Computed values

## reaction Al(CH3)* → Al* + CH3* on Al/Sc-terminated Al3Sc(111) precovered with 9.5 C per nm², 1.16 nm² cell
rev-vdW-DF2 results
remark: this method missed its lab check on clean surfaces' barriers; the surface itself rearranges; the layer rearranges into a lower form than its reference; an adsorbed state may be short-lived; the layer has a lower arrangement that the search missed; the barrier may be far too high, as the path may not begin at the reactant's lowest pose; may include a further rebuilding of the surface; the products may have a lower form, or attract; the top lies below the separated reactants or products
transition-state energy relative to the separately adsorbed products: -0.38 eV

## doubly H-occupied O vacancy in amorphous Ga₂O₃
HSE06 (relaxed in HSE06) results
remark: a learned potential made the glass; not checked against measurements
std. dev. over sites of the lowest activation energy Ea for forming H₂ from two metal–hydrogen bonds in one step (charge 0): 0.22 eV
site-to-site standard deviation of the lowest H hopping barrier, metal-to-metal hops, q = 0: 0.38 eV
SD across sites of the lowest single-hop Ea (2 M–H → M–H + OH, charge state 0): 0.35 eV

## hydrogenated amorphous silicon carbide (SiC:H) with 42% H (modelled as Si40C44H60), reaction Si-H + NH3 → Si-NH2 + H2 of one molecule with one Si-H bond, at one 1.49 Å bond picked for a low transition state, with the attacked Si bonded to 1 H and 3 C, and the leaving H to 1 Si
transition-state theory on r²SCAN+rVV10 results
remark: not checked against measurements; the glass is a bond-switching model; may be several orders of magnitude too high; the highest of 2 saddles; rough, as the saddle's unstable mode wasn't resolved; no tunnelling or back reaction
decadic logarithm of the rate coefficient in s⁻¹ for a molecule in the site neighbouring the bond at 25 °C: -13.0
log10 of the reaction rate per bond in s⁻¹ at 25 °C, in equilibrium with the gas at 1 bar: -13.9

## a-InGaZnO (In:Ga:Zn = 2:1:2) with one O atom replaced by N, at an O site originally bonded to Zn at 1.97 Å, In at 2.04 Å, In at 2.09 Å
DFT-r2SCAN results
remark: a learned potential made the glass; not checked against measurements, and a related check on crystals missed; one site in one model; in a larger cell the conduction band may take its electrons
(+/-) CTL above the VBM: 1.08 eV

## gas-phase formation of MoClF₄ and Al(CH₃)₂F from MoF₅ and Al(CH₃)₂Cl via ligand exchange
ωB97X-D3(BJ) results
S(products) − S(reactants) at 298 K and 1 bar: -4.3 J/(mol K)
ΔZPVE from reactants to products: 1.0 kJ mol⁻¹

## a-InGaZnO (In:Ga:Zn = 5:1:3), Zn atom (bonded to 4 O; 2.90 Å from the defect) at an O vacancy (charge +2; the missing O was bonded to 3 In; nearest metals In at 2.3 Å, In at 2.6 Å, In at 2.6 Å, Zn at 2.9 Å and In at 2.9 Å)
DFT-r2SCAN results
remark: not checked against measurements; a learned potential made the glass; without the cell's charged background, about 0.2 eV higher per unit of positive charge; with the core hole its sign may differ
initial-state ΔBE(Zn 1s) vs. the Zn mean in the defect-free film: 0.42 eV
initial-state contribution to the Zn 1s binding energy shift, referenced to the same atom with no defect present: 0.36 eV

## AuTe₂I (Pmma), r2SCAN structure, axes b < c < a
r²SCAN + Boltzmann transport with a constant mean free path results
remark: this method missed its lab check; without dispersion, so weakly bound layers or chains may lie too far apart; its Fermi surface is small, so slight doping could change this greatly; so anisotropic that a polycrystal's value can lie far from the mean
1/(e·abs(mean RH)) at 295 K: 0.0415 ×10²² cm⁻³
μH/λ at 295 K (mean free path λ in nm): 6.37 cm² V⁻¹ s⁻¹

## vacancy-compensated Bi-doped Pca2₁ HfO₂, Bi on 6.25% of cation sites and vacancies on 1.56% of O sites, stress-free, one quasi-random Hf30Bi2O63 cell, uniform polarization reversal with the polar and spacer layers swapping roles
r²SCAN+rVV10 results
remark: not checked against measurements
transition-state energy for polarization switching, relative to the initial polar state: 85.4 meV per formula unit
reaction energy of polarization switching, E_final − E_initial, without dopant rearrangement: 27.4 meV per formula unit
½ΔP on switching, c-axis component: 48.7 μC cm⁻²